Calculated properties

formula & symmetry & system & method & remark & E$_{form}$ [eV] \\
\hline
NiSi2 & Fm-3m & neutral Si vacancy, removed Si referred to the pure element & r2SCAN+rVV10 on rescaled r2SCAN geometries & not checked against measurements & 0.3 \\